1. ferroelectric orthorhombic (Pca2_1) HfO2(111) sandwiched between short-circuited Ag(111) electrodes, 6 cation planes thick, fcc Ag strained to fit the film, abrupt single-domain model, polarization counted from cubic fluorite, at the interface that the polarization points away from: r²SCAN+rVV10 (remark: not checked against measurements; the electrode is strained by up to 7.0%; an electrode reconstructed) number of contacts per unit area between film O and electrode Ag atoms 4.5 per nm², min. contact length (film O to electrode Ag) 2.21 Å, average O(film)–Ag(electrode) contact distance 2.28 Å, number of contacts per unit area between film Hf and electrode Ag atoms 17.8 per nm², min. contact length (film Hf to electrode Ag) 3.27 Å, average Hf(film)–Ag(electrode) contact distance 3.51 Å